Computed values

| Formula | Space group | Theory | Result |
|---|---|---|---|
| monoclinic lanthanum tantalum oxynitride | P2$_{1}$/c | r²SCAN shifted to the HSE06 gap | refractive index at 589 nm (along a) 2.85; refractive index at 589 nm (along b) 3.02; refractive index at 589 nm (along c) 3.30 |
| LaTaPt2Sn2 | Pmn21 | r²SCAN shifted to the HSE06 gap | refractive index at 589 nm (along a) 5.42; refractive index at 589 nm (along b) 5.81; refractive index at 589 nm (along c) 5.27 |
| monoclinic K$_{2}$Tl$_{2}$Se$_{2}$S | C2/m | r²SCAN+rVV10 shifted to the HSE06 gap | refractive index at 589 nm (at 50° from a) 0.31; refractive index at 589 nm (at 21° from c) 2.51; refractive index at 589 nm (along b) 3.24 |
| BaCaCo2F8 | P-1 | r²SCAN+U shifted to the HSE06 gap | refractive index at 589 nm (at 38° from b) 1.50; refractive index at 589 nm (at 33° from c) 1.52; refractive index at 589 nm (at 36° from a) 1.52 |